Computed values

Q: What does harmonic transition-state theory on r2SCAN+rVV10//rev-vdW-DF2 give for CH3CH(CH3)OH* decomposition to CH3CH(CH2)OH* and H* on the (0001) face of ruthenium carrying 2.5 acetylacetonate groups per square nanometer (1.59 nm² cell, acac: acetylacetonate) (remark: the same calculation in rev-vdW-DF2 missed its lab check on clean surfaces' barriers; any barrier to entering the layer is left out; may be too fast, as any rise to the separated fragments isn't counted)?
A: The log10 of the reactive sticking coefficient at 300 °C, neglecting site blocking by the layer is -3.9.

Q: What does harmonic transition-state theory on r2SCAN+rVV10//rev-vdW-DF2 give for the reaction MoOCl4* → MoCl4* + O* on Mo(321) precovered with 5.4 Al per nm² (1.11 nm² cell) (remark: the same calculation in rev-vdW-DF2 missed its lab check on clean surfaces' barriers; may be too fast, as any rise to the separated fragments isn't counted)?
A: The log10 of the reaction probability per incident gas molecule at 300 °C is 0.0.

Q: What does harmonic transition-state theory on RPBE//rev-vdW-DF2 give for Si2H6* dissociation to SiH3SiH2* + H* on F/Rh(111) with 11.9 F atoms/nm² (surface cell area 1.01 nm²) (remark: the saddle has no imaginary mode on a rigid slab; may be too fast, as any rise to the separated fragments isn't counted; a reactant or product has no intact minimum)?
A: The log10 of the reactive sticking coefficient at 300 °C, neglecting site blocking by the layer is -10.1.